## intermetallic TaPt4Zn3 (P4/mmm, no. 123)
r2SCAN meta-GGA results
density of states within about 0.4 eV of the Fermi level: 0.333 states/eV per atom

## (110)-oriented KPbF2Br surface (Cmcm, no. 63), 10.8 Å film
r2SCAN meta-GGA results
calculated band gap: 4.49 eV

## calcium copper arsenide CaCu2As2 (Cmme, no. 67), Ag_Cu (5-fold site), 1 in 12
r2SCAN meta-GGA results
substitution energy: 0.64 eV

## Ti3VMoC5 (Cm)
rMS-RPBEl results
volume: 9.9 Å³/atom

## intermetallic Ti5Ru4Ga (P4/mmm, no. 123), Sn_Ga, 1 in 4
r2SCAN meta-GGA results
density of states within about 0.4 eV of the Fermi level: 0.606 states/eV per atom

## Li5NBr2 (Immm), (010) surface, 12.0 Å film
optB88-vdW results
electron affinity: 2.14 eV

## (010)-oriented intermetallic Sr2Cu surface (C2/m, no. 12), 4.3 Å film
r2SCAN meta-GGA results
surface energy: 0.55 J/m2

## titanium nickel antimonide TiNi9Sb2 (P4/mmm, no. 123), Vac_Ni^{×} (site 3 of 4), 48-atom cell
DFT (PBEsol) results
density of states within about 0.4 eV of the Fermi level: 0.647 states/eV per atom

## intermetallic MnAu6Ag2 (C2/m, no. 12)
r²SCAN+rVV10 results
net magnetic moment: 0.51 μB/atom

## ordered Ba0.5Sr0.5Ca2PSb (I4mm, no. 107)
SevenNet-l3i5 (machine-learned potential) results
volume: 37.9 Å³/atom

## iridium indium oxide IrInO4 (I41md, no. 109), (110) facet, 9.3 Å film
TM results
electron affinity: 6.08 eV

## tantalum tungsten silicide Ta2W3Si10 (C2/m, no. 12)
r²SCAN+rVV10 results
calculated band gap: 0.00 eV